DFT results

Calculations on a nanosheet of TiHf₂S₅Se (keeping the Hf₂ZrS₅Se lattice) with PBEsol yield a CBM effective mass of 0.56 m_0. With PBEsol, we obtain for GeSnO₄ [Pmn2₁, #31] a CBM effective mass of 0.19 m_0. Calculations on Zn₃MgO₄ [P3m1, #156] (at 12 GPa) with PBEsol yield a CBM effective mass of 0.23 m_0. Calculations on AlB₂N₃ [Cm, #8] with MS2 yield a CBM effective mass of 1.37 m_0. Calculations on Mo₂Se₃Te [P3m1, #156] (ε_biax = +2.4% in the (0001) plane) with GLLB-SC yield a CBM effective mass of 0.64 m_0. Calculations on InAl4P3As2 [R3m] (+2.4% biaxial strain in the (0001) plane, other dimensions held) with PBE yield a CBM effective mass of 0.12 m_0. Calculations on sodium metaborate [P2₁/c, #14] with PBEsol yield a CBM effective mass of 0.60 m_0. With PBE, we obtain for NbTaAgLiO₆ [R3, #146] (under uniaxial strain of +2% in the [11̄00] direction) (remark: doubtful) a CBM effective mass of 1.10 m_0. Calculations on Na2Hf3Cl8 [R3m] (+1.5% biaxial strain in the (11-20) plane) with r2SCAN (remark: doubtful) yield a CBM effective mass of 1.24 m_0. Calculations on a nanosheet of Ga₂NCl with PW91 yield a CBM effective mass of 0.27 m_0. Calculations on Al₃As₂Sb [Cm, #8] with GLLB-SC (remark: doubtful) yield a CBM effective mass of 0.34 m_0. With SCAN, we obtain for In₂B₃N₅ [Fmm2, #42] (at 1 GPa) a CBM effective mass of 0.50 m_0. Calculations on Sn₂SiGeO₈ [Pmmm, #47] (+1% (001) biaxial strain, out-of-plane dimension fixed) with AM05 (remark: doubtful: the gap is so narrow that the bands may be inverted) yield a CBM effective mass of 0.16 m_0. With GFN1-xTB (tight binding), we obtain for Ti₃GeO₈ [Cmmm, #65] (ε_biax = -1.2% in the (010) plane) (remark: doubtful) a CBM effective mass of 1.59 m_0. Calculations on GaMgNaO₃ [C2/c, #15] with PBEsol yield a CBM effective mass of 0.32 m_0. Calculations on Ga₂InN₃ [Cm, #8] (+2% (100) biaxial strain, out-of-plane dimension fixed) with PBE yield a CBM effective mass of 0.06 m_0.